DFT results

Cu2ZnGaSi2P3S3 in P2, (031) slab; r2SCAN+rVV10 (remark: may be polar); surface energy 1.06 J/m²
Mg2ZnBN3 in P63/mmc; hybrid DFT (HSE06); complexity factor of the holes in HSE06 3.2; hole mass in HSE06, in the lightest direction 0.59 mₑ; least vertical distance from the holes' band to the next, near its edge, in HSE06 0.00 eV; assured complexity factor of the holes in HSE06 3.2; assured density-of-states mass of the holes in HSE06 1.95 mₑ
Cu7Ni4Ti2VO14 in C2/m; DFT (r2SCAN); shear modulus 48 GPa; Young's modulus 131 GPa
LiIn2Bi in P4/mmm; DFT (r2SCAN); energy of formation -0.18 eV per atom